- B2 PdCu in Pm-3m: MACE-MPA-0 (machine-learned potential) shear modulus (Hill average) 44.55 GPa, Young's modulus (Hill average) 121.2 GPa, elastic constant C11 160.8 GPa, elastic constant C12 135.3 GPa, elastic constant C44 95.64 GPa, Poisson's ratio (Hill average) 0.360
- Ge1 Ta1 in F-43m: DFT (r2SCAN) volume 25 Å³/atom
- YPbPI2 in P-6m2, at 6 GPa: hybrid DFT (HSE06) calculated band gap 0.4 eV
- Si3 Ti1 V4 in I4/mcm, biaxially strained by -2.4% in the (001) plane: DFT (r2SCAN) energy relative to the unstrained cell 21.93 meV/atom, mean in-plane stress, positive in tension -10.88 GPa